Formula	Space group	System	Method	Remark	Effective mass of electrons [m₀]
orthorhombic ScAl₂GaN₄	Pmm2	-	r2SCAN	-	0.54
trigonal Cd₃MgS₂Se₂	P3m1	-	PBEsol	-	0.12
YAlO3	P21/m	-	r2SCAN	-	0.48
monoclinic Ac₄N₂TeSeI₂	Cm	-	r2SCAN	-	0.39
tetragonal KAgGa₂S₄	I4̄2m	-	mBEEF	-	0.24
hexagonal LaScO₃	P6̄m2	-	r2SCAN+D3(BJ)	-	0.55
orthorhombic ordered Ga₀.₂Al₀.₈As	Imm2	-	N12	doubtful	0.33
trigonal RbNiSbF₆	P3	-	PBEsol	doubtful	6.01
monoclinic BaMnSO	P2₁/m	-	r2SCAN	-	0.75
tetragonal NaLiSe	P4₂/mmc	-	PBEsol	-	0.25
monoclinic Cs₂KAg₃C₆	C2/m	-	mBEEF	-	0.53
orthorhombic Rb₃TaTe₂Po₂	Fmm2	-	PBEsol	-	0.84
triclinic AuBiW₂O₈	P1̄	-	MGGAC	doubtful	1.44
tetragonal Cu₃PSe₄	I4̄2m	-	HSE06	doubtful	0.15
rhombohedral YAsO₃	R3m	-	SCAN+rVV10	-	0.88
tetragonal Al₄NPAs₂	I4̄	-	PBEsol	-	0.21
monoclinic YAgS₂	P2/m	-	LDA	-	0.50
tetragonal K₂PtF₄Cl₂	I4/mmm	-	TPSS	-	0.78
MgCdNb2S7	C2	-	WC	doubtful: the gap is so narrow that the bands may be inverted	0.33
orthorhombic Mg₂Zn₃S₂Te₃	Imm2	-	LDA	-	0.13
rhombohedral NaRhTe₂	R3̄m	-	HSE06	doubtful	0.37
Rb4SSe	R-3m	-	HSE06	-	0.34
hexagonal RbBeSb	P6̄m2	-	r2SCAN	-	0.48
rhombohedral NaAgGa₂O₄	R3̄m	1 + 1 superlattice	r2SCAN	-	0.33
monoclinic Cd₃In₂GaP₃Se₃	Cm	-	LDA	-	0.03
monoclinic ordered Si₀.₁Ge₀.₉	Cm	-	r2SCAN+rVV10	doubtful	0.12
trigonal CsLuS₂O₈	P3̄m1	-	LDA	-	0.69
rhombohedral Pb₃ZnS₃Te	R3m	-	r2SCAN+rVV10	-	0.44
tetragonal YAlO₂S	P4mm	-	vdW-DF3-opt2	-	0.47
CaBeZn2S4	P3m1	-	PBEsol	-	0.27
Hf2PtSe4Te2	Cm	-	r2SCAN+D3(BJ)	doubtful	1.55
tetragonal SrSiN₂	I4̄2d	-	mBEEF	-	1.10